We ran PBE0 on a selenium-for-iodine substitution (site 2 of 3) in I$_7$Ta$_3$Te (P6$_3$mc) (1/28 substitution) and found that its calculated largest spacing between adjacent energy levels near the Fermi level is 1.473 eV, its calculated gap between the highest occupied and lowest unoccupied levels is 1.473 eV, its net μ$_{spin}$ per cell is 1 μ_B and its largest on-site spin moment is 0.288 μ_B.